First-principles data

When Al(CH3)Cl(a) → Al(CH3)(a) + Cl(a) on IrAl(110)-Al/Ir is calculated with rev-vdW-DF2, the Al–Cl distance in the transition state, breaking bond is 2.67 Å, the TS imaginary mode frequency with a frozen slab (absolute value) is 87 cm^-1, the net atomic Bader charges summed over the adsorbate in the transition state is 0.58 e and the ΔZPE‡ (forward) is -0.01 eV.
We ran optB88-vdW//rev-vdW-DF2 on CHCCHCC(a) → CCCHCC(a) + H(a) on RhAl(110)-Al/Rh (remark: not checked against measurements) and found that its Δ_rE for separately adsorbed species is 0.24 eV.
We ran HSE06 on r²SCAN+rVV10 geometries on the 180° domain wall on (100) in polar orthorhombic (Pca21) HfO2 (with the tetragonal pattern kept and the polar layers shifted by half a cell, at -1% biaxial strain across the polar axis) (remark: not checked against measurements; no true barrier, as the top lies below an end in this method) and found that its areal energy barrier for the whole domain wall to move by one step, oxygen not leaving its cation tetrahedron is -0.8 mJ/m².
We ran DFT (LDA) on polar orthorhombic (Pca21) Hf0.5Zr0.5O2 with Gd on 6.25% of the cation sites and compensating vacancies on 1.56% of the O sites ((001) film at -1% biaxial strain, one quasi-random Hf15Zr15Gd2O63 cell, uniform polarization reversal with oxygen crossing the cation planes, through Pbcm) (remark: the same calculation in r2SCAN+rVV10 missed its lab check; real films switch at far lower fields) and found that its homogeneous-switching coercive field from the path's steepest slope, forward is 18.5 MV/cm and its theoretical intrinsic coercivity from the steepest slope of the polarization-reversal path, backward is 18.2 MV/cm.
When the (C_O + C_O) complex in β-gallium oxide (C2/m, #12) (charge +2, on the O site with 3 Ga at 1.84 to 1.94 Å) is calculated with DFT-r2SCAN (remark: leaves out electrons in basins with no nucleus), the average partial charge from Bader analysis of 2 gallium atoms 3.4 Å away from the defect center is 1.94 e, the Bader charge of one O atom 3.5 Å from the defect center is -1.29 e, the Bader charge of one O atom 3.6 Å from the defect center is -1.29 e, the Bader charge of one O atom 3.7 Å from the defect center is -1.29 e and the Bader charge of one O atom 4.2 Å from the defect center is -1.29 e.
When 1T-ZrS2 monolayer, free-standing, with adjacent upper-face and lower-face S vacancies at minimum separation and one Mo atom is calculated with r²SCAN+rVV10 (remark: not checked against measurements; may not be converged; the empty opening is metastable; a trap on the path costs more to leave; assumes that the spin changes freely), the ΔE‡ for passage through the sheet, relative to the landing site is 1.23 eV.
We ran r²SCAN+rVV10 on a hexagonal wurtzite Al0.67Sc0.33N(0001) slab between the N-terminated (111) surfaces of two ZrN electrodes shorted together (8 cation planes thick, ordered alloy with zigzag chains of the rarer cation, rock-salt ZrN strained to fit the film, abrupt single-domain model, planes counted from the interface that the polarization points away from) (remark: not checked against measurements; an electrode reconstructed) and found that its DOS(E_F) of cation plane 7 is 0.00027 per eV per cation and its DOS(E_F) of cation plane 8 is 0.00095 per eV per cation.
When the reaction [C2H3O2]* + TiCl4 → Cl* + [C2H3O2]TiCl3* at a full inhibitor layer of acetic acid (bound by AcOH → C2H3O2* + ½ H2; 5.6 per nm²) on clean (100)-oriented TiN surface (1.78 nm² cell, gas at 10 Pa) is calculated with transition-state theory on r²SCAN+rVV10 (remark: not checked against measurements; an unconfirmed saddle; the adsorbed precursor is ionized, so this holds only at about one per cell; the product can fall back, so it assumes a further step that takes 1 s; with estimated vibrations), the log10(net TOF / s⁻¹) at 150 °C, without competing reactions is -9.8, the log10(net TOF / s⁻¹) at 250 °C, without competing reactions is -10.7 and the log10(net TOF / s⁻¹) at 350 °C, without competing reactions is -11.2.
We ran ωB97M-V//ωB97X-D3(BJ) on the gas-phase dissociative electron attachment e⁻ + InCl2(OSiMe3) → InCl(OSiMe3)⁻ + Cl (remark: not checked against measurements) and found that its thermochemical onset at 0 K is 0.54 eV.
We ran r²SCAN+rVV10 on the etch step (*O)3SiF + CH2F2(g) → (*O)2SiF2 + *OCH2F (CH2F2 breaking the Si-O back bond) on SiO2 (amorphous, OH surface density 4.1/nm²) (at the Si that starts bonded to F at 1.58, O at 1.60, O at 1.61 and O at 1.63 Å, whose 1.63 Å bond breaks, 1.45 nm² cell) (remark: not checked against measurements; one patch of a glass that a learned potential made; one site of one small amorphous model; the reference surface relaxed to a lower form; the surface is metastable, as it has a lower form) and found that its adsorption energy of the pre-reaction complex (negative if exothermic) is -0.42 eV, its ΔE_rxn from isolated reactants to product is -1.37 eV and its reaction energy ΔE at the best site identified (product minus isolated reactants) is -1.52 eV.
We ran r²SCAN-D4/SMD//B3LYP-D4 on the aqueous cleavage of the Hf-O bond of Hf(OH)3-OAl(OH)2(H2O) (a cluster model of doped or mixed HfO2) by HF with H3O⁺ (3 further explicit waters, etchant at 1 mol/L, its parts already together, a path on which the metal first binds the new group) (remark: this method missed its lab check; the metal has fewer neighbors than in many solids, so may react far more easily than its film; the metal may hold too few waters; ωB97M-V's barriers on metals are below measured ones; forms with a further bridge, which can be much lower, were left out) and found that its ΔG‡ at 25 °C (maximum rise in G from the reactants or any prior minimum) is 41.8 kJ/mol and its log10(k_Eyring/s⁻¹) per bond at 25 °C with 1 mol/L pre-associated etchant is 5.5.
We ran DFT-r2SCAN on carbon (C) (Fd-3m, #227) (in shear on (001) along [100], other stresses relaxed) (remark: not checked against measurements; in r2SCAN an instability sets in before the peak) and found that its shear strain (engineering) at peak stress is 35 %.
When one Al atom on a free-standing octahedral (1T) PtSe2 monolayer missing one Se atom from its upper face is calculated with rev-vdW-DF2 on r²SCAN+rVV10 geometries (remark: the same calculation in r2SCAN+rVV10 missed its lab check; may not be converged), the adsorption energy at the most stable site, relative to the isolated atom (positive = bound) is 4.27 eV, the energy at the penetration transition state, referenced to the free atom is -1.89 eV, the ΔE at the most stable site, relative to an adatom on the defect-free sheet is -2.39 eV and the relative energy of the pass-through transition state (zero: adatom on pristine sheet) is -0.01 eV.
We ran DFT-PBEsol on Mn at the Σ5 (210)[001] symmetric tilt grain boundary in fcc Cu (substituting for Cu, 3.5 solute atoms per nm²) and found that its Mn solute magnetic moment is 3.79 μB.
When the H–Ir pair (neutral atoms, isolated) (lowest electronic state found, relative to the separate atoms) is calculated with scalar-relativistic Hartree-Fock (remark: not checked against measurements; lacks spin-orbit coupling, which matters here), the interaction energy at a separation of 1 Å is 6.836 eV, the interaction energy at a separation of 1.1 Å is 3.025 eV, the interaction energy at a separation of 1.2 Å is 0.731 eV and the interaction energy at a separation of 1.3 Å is -0.602 eV.
We ran transition-state theory on rev-vdW-DF2//r²SCAN+rVV10 on the reaction O-H* + MoCl5 → O-MoCl4* + HCl at a full inhibitor layer of trichloro(propyl)silane (bound by Si(nPr)Cl3 + H* → SiC3H7Cl2* + HCl; 2.7 per nm²) on amorphous Al2O3 with 7.2 OH per 100 Å² of surface (1.11 nm² cell, gas at 10 Pa) (remark: not checked against measurements; one patch of a glass that a learned potential made; the slab has a lower form; with estimated vibrations) and found that its Arrhenius activation energy for reaction from the adsorbed state (400 °C) is 1.29 eV, its lg(k/s⁻¹) for the reaction starting from the adsorbed state, 400 °C is 2.1, its log10 of the reverse rate constant in s⁻¹ at 400 °C is 10.9 and its log10 γ (γ = reaction probability per collision) at 400 °C is -10.2.
When the gas-phase dissociation InMe2(OSiMe3)⁻ → InMe(OSiMe3)⁻ + CH3 is calculated with ωB97M-V//ωB97X-D3(BJ) (remark: not checked against measurements), the energy of dissociation at 0 K is 1.42 eV.
When AlN(10-10), with one NH2 on each top Al and one H on each top N, after replacing 4.3 NH2 per nm² by Cl (0.93 nm² cell) is calculated with r²SCAN+rVV10, the energy of the highest occupied electronic state in the slab's upper half, with the vacuum level at zero is -6.19 eV and the lowest unoccupied eigenvalue of the upper half of the slab, aligned to the vacuum level is -1.37 eV.
We ran PBE0-D3(BJ)//ωB97X-D3(BJ) on the gas-phase dissociative ionization e⁻ + TeCl(SMe) → Te(SMe)⁺ + Cl + 2 e⁻ (remark: not checked against measurements; a ground state's spin is unsure) and found that its thermochemical onset at 0 K is 10.77 eV.
When CaPtAs (I41md) (r2SCAN structure) is calculated with r²SCAN+SOC + Boltzmann transport with a constant mean free path (remark: not checked against measurements), the orbital contribution to the transverse MR ratio (3-axis avg., B·λ = 100 T·nm) is 5.9 %, the orbital contribution to the transverse MR ratio (3-axis avg., B·λ = 1000 T·nm) is 90 %, the relative resistivity change from orbital motion in a longitudinal magnetic field, averaged over three axes at Bℓ = 100 T nm is 2.1 % and the relative resistivity change from orbital motion in a longitudinal magnetic field, averaged over three axes at Bℓ = 1000 T nm is 17 %.
When an isolated pair of neutral Zn and Ta atoms (lowest electronic state found, spin-unrestricted) is calculated with scalar-relativistic r²SCAN, the ⟨S^2⟩ at 2.4 Å separation is 8.76 and the ⟨S^2⟩ at 2.6 Å separation is 8.77.
We ran transition-state theory on r²SCAN+rVV10 on SiH3Cl adsorbed on H-passivated Si(110) with a single H bonded to every outermost Si atom (1.25 nm² cell, gas at 10 Pa) (remark: not checked against measurements) and found that its log10(equilibrium coverage) of the molecularly adsorbed species at 250 °C, as a fraction of sites and with reactions neglected is -9.3.
When interstitial O in amorphous In-Ga oxide (In:Ga = 1:2) (at a site where it rests at charge 0 as a peroxide ion, with O bonded to Ga at 2.01 Å, Ga at 2.10 Å, In at 2.45 Å, and O bonded to Ga at 1.94 Å, In at 2.33 Å, Fermi level at the conduction band minimum, against ½O2) is calculated with DD-PBE0 (remark: a learned potential made the glass; not checked against measurements, and a related check on crystals missed; one site in one model), the formation energy in charge state 0 is 0.88 eV and the formation energy in charge state -2 is -2.32 eV.
When the reaction H2S(g) → SH* + H* (dissociative adsorption) at the two atoms of one dimer (bare Ge and bare Ge) on otherwise H-covered Ge(001) with a (2×1) reconstruction (2.56 nm² cell) is calculated with r²SCAN+rVV10 (remark: not checked against measurements), the precursor-state adsorption energy before reaction (negative = bound) is -0.67 eV and the energy of reaction, from isolated reactants to product is -1.88 eV.
When (La, Sc) co-substituted perovskite CaTiO3 (2 La on Ca sites and 2 Sc on Ti sites per 8 formula units) (one quasi-random cell, stress-free, space group P1, pseudocubic axes a ≤ b ≤ c) is calculated with DFT (LDA) (remark: not checked against measurements; the perovskite cell's tilts and polarity may come from its cation order; functionals disagree on how polar it is; the cell is polar, so this may be a frozen ferroelectric's response; includes local shifts around the defects), the ionic polarisation using formal charges is 3.8 μC cm⁻².
When the gas-phase reaction RuH2(PF3)4 → Ru(PF3)4 + H2 is calculated with a collision-limit estimate on ωB97M(2)//PBE0-D3(BJ) with Lindemann falloff (remark: not checked against measurements), the log k upper limit (base 10, k in s⁻¹) at 300 °C and 100 Pa N2 is 1.5.
We ran ωB97M-V//ωB97X-D3(BJ) on gas-phase fragmentation of the MnBr(CO)4⁻ anion to Mn(CO)4⁻ and atomic bromine (remark: not checked against measurements; far from the other functionals; the double hybrid and the other functionals disagree) and found that its energy of dissociation at 0 K is 3.67 eV.
When an O atom (bonded to 1 In, 1 Ga and 1 Zn; 3.18 Å from the defect) at interstitial H (charge -1; as a hydroxyl; nearest metals In at 2.6 Å, In at 2.6 Å, Ga at 2.7 Å, Ga at 2.8 Å and In at 2.8 Å) in amorphous InGaZnO4 of low density (5.24 g/cm³) is calculated with LAK on r²SCAN geometries (remark: such values missed their lab check; a learned potential made the glass; metals trap two of the electrons, and in HSE06 such forms are almost never as stable as charge +1), the ¹⁷O C_Q is 4.59 MHz.
We ran DFT-HSE06 on Mg_Ga with added H near the a-Al2O3/a-InGaZnO4 interface (2.3 Å into the amorphous InGaZnO4 from interface 1) (remark: one site in one model; not checked against measurements) and found that its hydrogen binding energy (positive when bound, relative to the free atom) for a charge-conserving reaction at q = 0 is 5.20 eV and its binding energy of H relative to a free H atom (positive if bound), Fermi level at the CBM of amorphous InGaZnO4 is 3.69 eV.
When an N atom (bonded to 3 H, and to Rh of the surface) of intact adsorbed NH3 on bare Rh(111) surface (coverage 1.01 per nm²) is calculated with r²SCAN ΔSCF on r²SCAN+rVV10 geometries (remark: not checked against measurements), the N 1s BE shift from N with 3 bonded H neighbors in NH3 vapor (WF of the adsorbate-free surface added) is -0.35 eV, the initial-state component of the N 1s XPS chemical shift with respect to N coordinated by 3 H in gaseous NH3, after addition of the adsorbate-free substrate's work function is 3.23 eV and the screening contribution to the N 1s binding energy shift with respect to N bound to 3 H in gaseous NH3, with the work function of the adsorbate-free surface added is -3.58 eV.
When Mo interstitial in amorphous SiBCN with an H content of 8% (charge +4, Fermi level at mid-gap, mean over cells' lowest sites) is calculated with DFT-r2SCAN (remark: not checked against measurements; the glass is a bond-switching model; the guest binds to a flaw of the glass in some cells; the glass settled further in some cells), the solution energy referenced to bulk Mo is 5.81 eV and the solution energy relative to a free Mo atom is 0.20 eV.
We ran B2GP-PLYP-D3(BJ)//ωB97X-D3(BJ) on gaseous SeCl(NH2) (name: amidochloroselenium) (remark: not checked against measurements) and found that its vertical ionisation energy (VIE) is 9.07 eV, its adiabatic IE is 8.68 eV, its electron affinity (adiabatic, anion in loosely held pieces) is 1.79 eV and its anion VDE (anion is a weakly bound complex of fragments) is 4.38 eV.